PBEsol on HSE06 geometries run on cubic yttrium oxide, defect pair of Hf at the Y position and Al at the Y position, charge 0, spin 1/2, on the Y site with 6 O at a mean 2.28 Å and the Y site with 6 O at a mean 2.28 Å, about C1 symmetry, nucleus: O with 4 Y at 2.23 to 2.31 Å, 4.09 Å from the atom with the most spin (remark: the sign means little, as η is near 1) finished: ¹⁷O NQCC = -0.86 MHz
r2SCAN + T-matrix run on rhombohedral indium gallium zinc oxide [#160], W at the Zn position, ordered structure, +4 charge state (remark: not checked against measurements; the defect's scattering is probably a little low; a charged defect's resonance can depend on the cell's size; the real, disordered material conducts heat much less well) finished: ν_res, lowest resonant scattering frequency of phonons, sharp or broad, from phase shifts = 2.2 THz
RPBE ΔSCF on r2SCAN+rVV10 geometries run on clean (111) surface of iridium, Cl atom (bonded to W, and to Ir of the surface; Cl-W 2.40 Å, Cl-surface Ir 2.40 Å; one of 2 alike) of intact adsorbed WCl5, adsorption density 0.98 nm⁻² (remark: its lab check passed, but had no case like this) finished: Cl 2p3/2 core-level binding energy relative to EF (calibrated against one experimental peak) = 198.59 eV
HSE06 run on an N dangling bond (backed by two Si and one Ga) near the interface of Si3N4 on the polar faces of GaN, 1.3 Å into the amorphous Si3N4 from interface 1, the Ga face, (0001), of GaN against Si3N4 (remark: one site in one model; the glass itself may hold the carrier; the carrier is trapped on other atoms nearby; involves a charge at which the stack's own anions bond to each other; this method missed its lab check) finished: defect transition level (+1/0) above EV of GaN = 0.99 eV, thermodynamic transition level (+1/0), energy below the conduction band edge of GaN = 2.22 eV, (+1/0) charge transition level above the VBM of amorphous Si₃N₄ = 0.50 eV, separation between the amorphous Si₃N₄ conduction-band edge and the +1/0 trap level, EC − Et = 3.94 eV
r2SCAN ΔSCF on r2SCAN+rVV10 geometries run on TMS-functionalized α-cristobalite SiO₂(101) with 2.4 O-TMS and 2.4 OH per nm², C atom (in a molecule with no bond to the surface; bonded to 2 H, N and C; one of 4 alike) of intact adsorbed Zr(NEtMe)4, adsorption density 0.61 nm⁻² (remark: its lab check passed, but had no case like this; one of several forms of this termination) finished: C 1s core-level binding energy (CLBE, from the surface's pre-adsorption vacuum level, aligned to one measured peak) = 290.18 eV
DD-r2SCAN run on beta-silicon nitride, defect pair of the N vacancy and C at the Si position, N sublattice position coordinated by 3 Si atoms, mean separation 1.74 Å, total spin magnetization 0 μB (charge state -1), 1 μB (charge state -2), metastable state of the -2 defect finished: ΔQ in the one-dimensional configuration coordinate diagram (-1/-2) = 1.91 amu^½ Å, max. atomic displacement, -1/-2 = 0.25 Å
r2SCAN-D4//ωB97X-D3(BJ) run on entrance complex for the Nb(CH₂)(CH₃)₂Cl₂ + H₂ abstraction channel of the gas-phase H + Nb(CH₃)₃Cl₂ reaction, calculated as a doublet (remark: not checked against measurements) finished: relative enthalpy at 298 K (vs. separated reactants) = -2.3 kJ mol⁻¹
optB88-vdW//rev-vdW-DF2 run on SiH₃CH₃(ads) → SiH₂CH₃(ads) + H(ads) over EtCp-precovered (1.9 per nm²) Co/Si-terminated CoSi(100), in-plane cell area 1.56 nm² (remark: the same calculation in rev-vdW-DF2 missed its lab check on clean surfaces' barriers) finished: reverse activation barrier from the separately adsorbed products = 0.45 eV, energy of the activated complex relative to the reactant in the gas phase = -0.95 eV
r2SCAN run on wurtzite gallium nitride [#186], defect pair of Cd at the Ga position and Cd at the Ga position, total magnetic moment 1 μB for q = -1 and 0 μB for q = -2 (remark: the pair isn't bound at some charges) finished: ΔQ in the one-dimensional configuration coordinate diagram (-1/-2) = 1.07 amu^½ Å, max. atomic displacement, -1/-2 = 0.05 Å
r2SCAN run on monoclinic gallium oxide, defect pair of Si at the Ga position and Mg at the Ga position, charge 0, at a 6-fold site of Ga and a 4-fold site of Ga, C1 symmetry, atom: the defect's Si, with 4 O as neighbours finished: on-site IFC along the stiffest principal axis (rest of the lattice fixed) = 47.0 eV/Å², second-largest eigenvalue of the single-atom Hessian (all other atoms frozen) = 41.2 eV/Å², on-site force constant along the softest direction (all other atoms fixed) = 36.9 eV/Å²
r2SCAN run on amorphous Ga-Zn oxide (Ga:Zn = 1:2), O atom (bonded to 3 Zn; 3.95 Å from the defect) at an O vacancy (charge +2; the missing O was bonded to 1 Ga and 2 Zn; nearest metals Zn at 2.4 Å, Ga at 2.4 Å, Zn at 3.0 Å, Zn at 3.2 Å and Zn at 3.5 Å) (remark: not checked against measurements; a learned potential made the glass; without the cell's charged background, about 0.2 eV higher per unit of positive charge; with the core hole its sign may differ) finished: initial-state chemical shift of the O 1s binding energy from its mean in the defect-free film = -0.63 eV, ΔEB(O 1s, initial state) with respect to the same site in the defect-free cell = 0.05 eV
ωB97X-D3(BJ) run on intermediate of the gas-phase ligand exchange VOCl3 + Al(N(CH3)2)3 → VO(N(CH3)2)Cl2 + Al(N(CH3)2)2Cl, total spin 0, having both the existing and the new bonds finished: entropy minus the summed entropies of the isolated reactants, all at 1 bar and 298 K = -193.2 J/(mol K), Hirshfeld group charge Q of the atoms originating from the first reactant = -0.11 e